Computed values

Calculations on SnPbZr6O8F12 (F-43m) with HSE06@PBE yield a calculated band gap of 3.79 eV. Calculations on cubic ordered AlAs0.25P0.75 (P-43m, #215) with GW (G₀W₀@PBE) yield a calculated band gap of 1.91 eV.